Calculated properties

Crystal & System & Method & Remark & Result \\
\hline
gaseous W(O)H & name: hydridooxotungsten & binary-encounter-Bethe (BEB) theory on G0W0 levels//ωB97X-D3(BJ) & not checked against measurements & total cross section for ionization by electron impact at 70 eV 7.75 Å²; total cross section for ionization by electron impact at 100 eV 7.51 Å²; total cross section for ionization by electron impact at 200 eV 6.02 Å²; total cross section for ionization by electron impact at 500 eV 3.58 Å²; total cross section for ionization by electron impact at 1000 eV 2.19 Å² \\
bare Ag(111) slab & surface Ag atom (bonded to 9 Ag, and to Cl of the adsorbate; level with the adsorbate-free surface's top heavy atom; one of 3 alike) beside the adsorbed product of the step TiCl4 → TiCl3* + Cl*, surface coverage 0.87 nm⁻² & r2SCAN on r2SCAN+rVV10 geometries & the product may have lower forms & ground-state Bader charge of Ag 0.13 e; Bader charge on Ag in the core-hole state, including the charge of the hole 0.56 e; spread of initial-state Ag 3d5/2 binding-energy shifts over like sites (maximum minus minimum) 0.07 eV \\
Sc on Hf's site near the interface of monoclinic HfO2(001) on amorphous SiO2 & 1.1 Å into the monoclinic HfO$_2$ layer from interface 2, 7-fold coordinated by O & r²SCAN & one site in one model; shallow levels aren't counted & favored charge state at E$_F$ = E$_V$ of monoclinic HfO$_2$ 1 e; lowest-energy charge state with E$_F$ at the CBM of monoclinic HfO$_2$ -1 e \\
gas-phase protolysis Rh(C2H4)2(acac) + PH3 → Rh(C2H4)2(PH2) + Hacac & Hacac: acetylacetone (enol), acac: acetylacetonate & transition-state theory with Eckart tunneling on r2SCAN-D4//ωB97X-D3(BJ) & the same calculation in ωB97M-V missed its lab check on rates & log10 k at 100 °C (high-pressure limit, k in cm³ molecule⁻¹ s⁻¹) -22.1; log10 k at 200 °C (high-pressure limit, k in cm³ molecule⁻¹ s⁻¹) -20.2; log10 k at 300 °C (high-pressure limit, k in cm³ molecule⁻¹ s⁻¹) -18.8; log10 k at 400 °C (high-pressure limit, k in cm³ molecule⁻¹ s⁻¹) -17.9 \\
Si-I & Cu$_{i}$–Sn$_{Si}$ pair, charge 0, spin 1/2, about C2v symmetry, nucleus: Cu with 9 Si at 2.44 to 2.79 Å and 1 Sn at 2.77 Å, part of the defect and with the most spin & PBEsol on HSE06 geometries & transition-metal guests' couplings missed their lab check; probably depends on the cell's size & ⁶³Cu isotropic hyperfine constant 1231 MHz; ⁶³Cu anisotropic hyperfine constant b (A∥ = a + 2b) 0.09 MHz \\
isolated neutral Lu–Hg atom pair & lowest electronic state found, head-on collision, vs. center-of-mass energy & scalar-relativistic r2SCAN & not checked against measurements & distance of closest approach at 1 eV 2.326 Å; distance of closest approach at 3 eV 2.119 Å; distance of closest approach at 10 eV 1.831 Å; distance of closest approach at 30 eV 1.546 Å; distance of closest approach at 100 eV 1.250 Å; distance of closest approach at 300 eV 1.005 Å \\
amorphous In-Ga-Zn oxide (In:Ga:Zn = 2:1:2) & Ga atom (bonded to 4 O; 3.54 Å from the defect) at interstitial H (charge -1; as H on metal; nearest metals In at 1.8 Å, In at 2.2 Å, Ga at 2.7 Å, Zn at 2.8 Å and Ga at 2.9 Å) & HSE06 on r2SCAN geometries & such values missed their lab check; a learned potential made the glass; usually not the lowest form at this charge & ⁷¹Ga C_Q -8.5 MHz \\
the second intermediate in the aqueous cleavage of the Si-N bond of Si(NH2)2(OH)-N(SiH3)2 (a cluster model of silicon nitride) by F⁻ with NH4⁺ & 3 further explicit waters, etchant at 1 mol/L, its parts already together, associative path; at this point: adduct & B3LYP-D4/C-PCM & - & Si–N_LG distance (LG: leaving group) 1.750 Å; Si–F distance to the incoming group 1.653 Å; bond angle between the newly attached and departing groups 112 deg \\